Computed values

NpF3 (space group P63/m) was studied in PBEsol+U, where its volume equals 16 Å³/atom.
monoclinic C₅H₈F₄N₂O (space group C2/c) (at p = 1 GPa) was studied in rVV10, where its lowest optical phonon at the zone centre (negative if imaginary) equals 44.64 cm⁻¹.
monoclinic NbSn₂Te₆ (space group C2/m) was studied in rVV10, where its density of states within about 0.2 eV of the Fermi level equals 0.718 states/eV per atom.
Within GGA-PBEsol, AgIn2AsSe2 (space group I-4m2) (remark: without LO-TO splitting) is found to have a top optical phonon of 216 cm-1.
Within MACE-MPA-0 (machine-learned potential), orthorhombic CrN₂W (space group Pmm2) ((001)-plane biaxial strain: +1.6%) is found to have a volume of 9 Å³/atom.
Within r²SCAN, orthorhombic AgC₄CuN₆ (space group Amm2) ((001)-plane biaxial strain: -1%) is found to have a lattice constant a of 31.55 Å, a lattice constant b of 3.455 Å, a lattice constant c of 6.026 Å, a density of 3.068 g/cm³, a mean distance to the nearest neighbour of 1.314 Å and a shortest distance from Ag to its first shell of neighbours of 2.043 Å.
monoclinic As₃Na₂Pb₄Rb₂Sb (space group Cm) (under biaxial strain of +2% in the (001) plane, other dimensions fixed) was studied in HSE, where its calculated band gap equals 0.6 eV.
TiCo (space group Pm-3m) (-1.2% uniaxial strain along [111]) was studied in BEEF-vdW, where its calculated band gap equals 0.0 eV. When unstrained TiCo (Pm-3m) is measured, the band gap is 0 eV (a metal, no gap).
Within TM, Au5Zn (space group P-62m) (-0.5% uniaxial strain along [0001]) is found to have a density of states within about 0.2 eV of the Fermi level of 0.280 states/eV per atom.
Within r²SCAN+rVV10, tetragonal AlCuOSe (space group P4/nmm) (at p = 1 GPa) is found to have a density of states within about 0.2 eV of the Fermi level of 0.196 states/eV per atom.
tetragonal Ge₂Pt₂SSe₃ (space group I4/mmm) (at p = 4 GPa) was studied in GGA-PBEsol, where its volume equals 18 Å³/atom.
Within r²SCAN, tetragonal Pd₆TaZn (space group P4/mmm) (at p = 12 GPa) is found to have a volume of 14 Å³/atom.
Within TM, monoclinic Hf₃S₆Se₂W (space group C2/m) (remark: doubtful: it includes the strain energy of another functional's geometry) is found to have an energy of formation of -1.3 eV/atom.
cubic BeSe₄Zn₃ (space group P4̄3m) (+3% strain along the [001] axis, no transverse cell relaxation) was studied in HSE, where its calculated band gap equals 2.7 eV.
CaCoNiSi2 (space group I-4m2) was studied in r²SCAN, where its lowest optical phonon at the zone centre (negative if imaginary) equals 202.0 cm⁻¹.
Within r²SCAN, triclinic AuCdF₅ (space group P1̄) ((001)-plane biaxial strain: -2.25%) (remark: doubtful) is found to have a mean electron mass of 5.55 m_e.